First-principles data

C2H4AgN3S2 (P21/c, #14) by HSE -> computed bandgap 3.73 eV
Ti4Ge(PO4)6 (R3) by HSE -> computed bandgap 4.28 eV
Fe3 Ni1 O24 P6 Sb2 (R3, #146) by r²SCAN+U -> computed bandgap 0.51 eV
Ir1 Ni1 O6 Yb2 (C2/m, #12) by HSE -> computed bandgap 0.59 eV
In1 O4 Sb1 (Cmmm, #65) by HSE -> computed bandgap 2.49 eV
Gd1 O6 Ra2 Ta1 (Fm-3m, #225) by r²SCAN -> computed bandgap 3.85 eV
AsSeCl (P21/c) by HSE -> computed bandgap 1.95 eV
Cl6 Sr1 Te1 (R-3, #148) by HSE -> computed bandgap 3.77 eV
K3 O6 Pu1 Rb2 (C2/m, #12) by HSE -> computed bandgap 3.51 eV
Cu3 Ni1 (I4/mmm, #139) by r²SCAN -> computed bandgap 0.00 eV; vs measured: Cu0.75Ni0.25 (alloy, Fm-3m): band gap = 0 eV (metallic, no gap)
Mn6 O12 Sr1 (C2/m, #12) by HSE -> computed bandgap 1.54 eV
Br4 Gd1 H2 Pr1 (P-6m2, #187) by HSE (remark: 4f levels left out) -> computed bandgap 4.50 eV
WC-type VN (P-6m2, #187) by HSE -> computed bandgap 0.00 eV; vs measured: VN (NaCl type, Fm-3m): band gap = 0 eV (a metal, no gap)
Ir3 Zn1 (Imm2, #44) by r²SCAN -> computed bandgap 0.00 eV
FeAl2I8 (C2/m) by HSE -> computed bandgap 3.28 eV
RbNbH2Cl8 (P-1) by HSE -> computed bandgap 3.41 eV
Mg2 N2 Zn1 (I4/mmm, #139) by HSE -> computed bandgap 1.33 eV
K3DySc2Te6 (C2/m) by HSE (remark: 4f levels left out) -> computed bandgap 1.67 eV
Ag2 Br5 Np1 (P1, #1) by HSE -> computed bandgap 3.04 eV
Sc6Rh5Zn (Immm) by r²SCAN -> computed bandgap 0.00 eV
Ga10 La2 Ni1 (I4/mmm, #139) by r²SCAN -> computed bandgap 0.00 eV
P1 Se1 Y1 Zr1 (R3m, #160) by r²SCAN -> computed bandgap 0.00 eV
Ca2 Cu1 Zn7 (P-4m2, #115) by r²SCAN -> computed bandgap 0.00 eV
O4 Tb1 Y1 (Cm, #8) by r²SCAN (remark: 4f levels left out) -> computed bandgap 4.23 eV
As1 Li3 Pt2 (I41/amd, #141) by HSE -> computed bandgap 0.00 eV
Cs2 F6 I1 Rb1 (P-1, #2) by HSE -> computed bandgap 4.89 eV
C18H18O2S2 (P21/c, #14) by HSE -> computed bandgap 3.97 eV
I1 Pr3 S8 Si2 (C2/c, #15) by r²SCAN (remark: 4f levels left out) -> computed bandgap 2.99 eV
Al1 S8 W4 (F-43m, #216) by r²SCAN -> computed bandgap 0.00 eV
Hf2 N1 Zn1 (R-3m, #166) by r²SCAN -> computed bandgap 0.00 eV
Bi1 Rb4 Se8 Sm3 (R-3m, #166) by HSE (remark: 4f levels left out) -> computed bandgap 2.90 eV
Ba4 O8 Sb1 Tl1 (Cmmm, #65) by HSE -> computed bandgap 3.28 eV